First-principles data

crystal & symmetry & case & measured & functional & remark & result \\
\hline
NbMoReS$_6$ & Cm, no. 8 & 2D sheet, 1 ML & - & PET-MAD-S 1.6+D3(BJ) (machine-learned potential) & - & cleaving energy 0.47 J/m2 \\
KRbSeBr$_6$ & I$\bar{4}$m2, no. 119 & - & - & PET-OMat-S (machine-learned potential) & - & cell volume per atom 35.1 Å³/atom \\
alpha-quartz SiO$_2$(10$\bar{1}$0) surface & P3$_1$21, no. 152 & slab thickness = 5.7 Å & SiO2 (amorphous): ionisation energy = 9.4 eV & DFT-PBEsol & - & valence band maximum below the vacuum level 8.62 eV \\
ZnSiO$_3$ & C2/m, no. 12 & - & ZnSiO3 (phase not stated): formation enthalpy = -294.6 kcal/mol (298 K) & PW91 & doubtful: it includes the strain energy of another functional's geometry & formation energy per atom -2.02 eV atom⁻¹ \\